Calculated properties

formula, space group, case, method, remark, result
beta-Co2As2O7 (110) surface, -, 5.0 Å thick layer, r2SCAN, -, theoretical band gap 1.4 eV
LuAgTe2, P-3m1, -, r²SCAN+SOC, -, theoretical smallest direct gap 1.494 eV
Zr2Sn, I4/mmm, "(110) surface, 13.1 Å film", PBEsol, -, surface energy 1.5 J/m2
Ti2Ta2Ru3Cu, R3m, "neutral vacancy on the titanium sublattice (V_Ti) (next to 3 Cu and 5 Ru), supercell of 32 atoms", HISS, -, density of states within about 0.4 eV of the Fermi level 0.266 states/eV per atom
Ir3Ga2Al (101) surface, P4/mmm, 8.6 Å thick layer, optB86b-vdW, -, work function 4.5 eV
Ti2Co4GaAl, P4/mmm, "lead on the aluminum site (Pb_Al), 1 out of 4", r2SCAN, -, density of states within about 0.4 eV of the Fermi level 0.367 states/eV per atom; spin polarisation near the Fermi level 63.08 %; net spin moment of the cell 9.03 μB; largest spin moment on one atom 1.003 μB
HfZr3Pd2 (110) surface, P4mm, 9.3 Å thick layer, WC, -, work function 3.8 eV
CoVS3, P21/m, "neutral V-on-Co antisite, 30-atom cell", PBEsol+DMFT, -, largest lasting moment of a d shell in the paramagnet 1.793 μB; largest instantaneous moment of a d shell 2.340 μB
Na5NpO6, C2/m, "N substituting for O (site 1 of 2), 1 in 18", r2SCAN, -, substitution energy 5.2 eV
Pd12Sn3Bi, P4/mmm, "neutral Pd vacancy (site 1 of 5), 32-atom cell", PBEsol, -, density of states within about 0.4 eV of the Fermi level 0.324 states/eV per atom
Heusler FeCo2Ge, -, "magnesium on the cobalt site (Mg_Co), 25% Mg substitution", PBEsol+DMFT, -, largest lasting moment of a d shell in the paramagnet 2.028 μB; largest instantaneous moment of a d shell 2.394 μB
Na4HgP2 (11-20) surface, R-3m, 12.4 Å thick layer, optB88-vdW, doubtful: it includes the strain energy of another functional's geometry, surface energy 0.5 J/m2
Cu8Al, I4/mmm, "(110) surface, 10.8 Å film", r2SCAN, doubtful, density of states within about 0.2 eV of the Fermi level 0.379 states/eV per atom
GaTaO4, Pnc2, -, HSE06, -, lattice constant a 4.936 Å; lattice constant b 4.634 Å; lattice constant c 5.574 Å; density 8.197 g/cm³; mean distance to the nearest neighbour 1.926 Å; shortest distance between two atoms 1.898 Å
Sc5As2Se2, Cmce, -, HISS, -, density of states within about 0.4 eV of the Fermi level 0.549 states/eV per atom
Y6In2CO, Fm-3m, "sulfur on the oxygen site (S_O), 1 out of 4", HSE06, -, substitution energy 2.7 eV
Ge2Bi3SbTe8, Pm, -, rev-vdW-DF2, -, mean electron mass 0.10 m_e
Ir2Rh (001) surface, Immm, 12.1 Å thick layer, LDA, doubtful: it includes the strain energy of another functional's geometry, surface energy 4.0 J/m2
Ti2AlC MAX phase, -, "tin on the aluminum site (Sn_Al), 12.5% Sn substitution", mBEEF, -, density of states within about 0.4 eV of the Fermi level 0.365 states/eV per atom
RbKCaH4, I4mm, "neutral vacancy on the potassium sublattice (V_K), supercell size: 35 atoms, reference: pure elements", PBEsol, -, defect formation energy 3.2 eV
NiCu2Al, I-4m2, -, LDA, -, energy of formation -0.3 eV/atom
CaLa2Zn (001) surface, Immm, 18.4 Å thick layer, HSE06, -, theoretical band gap 0.0 eV
YMn2PN (100) surface, Cmcm, 7.1 Å thick layer, HSE06, -, net moment 1.6 μB/atom
Rb2RuI6 (111) surface, Fm-3m, 19.1 Å thick layer, PBEsol, -, theoretical band gap 0.0 eV
HfPt4S2Se8, -, sheet, HSE06, -, electron affinity 4.3 eV
YCuP, -, "(11-20) film, about 8 Å thick (on the ordered crystal's own axes), with Co for the outermost Cu", HISS, doubtful, work function 3.7 eV
Na5BrI4, I4/mmm, -, r²SCAN+D4, -, theoretical widest gap near the Fermi level 4.371 eV; theoretical gap between filled and empty levels 4.371 eV
Sn2Ge3, C2/m, "neutral vacancy on the germanium sublattice (V_Ge) (site 1 of 3), supercell of 30 atoms", PBEsol, -, density of states within about 0.4 eV of the Fermi level 0.256 states/eV per atom
Pt3Te2 (0001) surface, R32, 10.6 Å thick layer, r²SCAN+SOC, doubtful: it includes the strain energy of another functional's geometry, surface energy 0.9 J/m2
Pt5NiCu6, Immm, "neutral nickel antisite on the platinum site (Ni_Pt) (site 1 of 3), supercell of 36 atoms", PBEsol, -, density of states within about 0.4 eV of the Fermi level 1.273 states/eV per atom
Cs2PaF7, C2/c, "neutral interstitial hydrogen atom (H_i), supercell size: 40 atoms, reference: pure elements", r2SCAN, doubtful: it includes the strain energy of another functional's geometry, defect formation energy 2.6 eV
Re2SSeTe2, -, "polonium on the sulfur site (Po_S) in a sheet, 1 out of 6", HSE06, doubtful: the cell isn't fully relaxed, theoretical widest gap near the Fermi level 1.728 eV; theoretical gap between filled and empty levels 1.728 eV